Calculations on methoxo(methyl)bis(methylcyclopentadienyl)hafnium adsorbed on a full inhibitor layer of acetic acid (bound by AcOH → C2H3O2* + ½ H2; 6.7 per nm²), less one molecule per cell, on clean Cu(111) (lateral cell area: 1.48 nm²) with r²SCAN+rVV10 (remark: not checked against measurements; the inhibitors move aside, over an unknown barrier) yield an adsorption energy for molecular (undissociated) adsorption, negative if favourable of -0.77 eV.
With a collision-limit estimate on ωB97M-V//PBE0-D3(BJ), we obtain for the gas-phase reaction Rh(allyl)(C2H4)2 → Rh(allyl)(C2H4) + C2H4 (remark: not checked against measurements) an upper-bound log10 k(p→∞) at 200 °C, with k in s⁻¹ of 5.6, an upper-bound log10 k(p→∞) at 300 °C, with k in s⁻¹ of 7.9 and an upper-bound log10 k(p→∞) at 400 °C, with k in s⁻¹ of 9.4.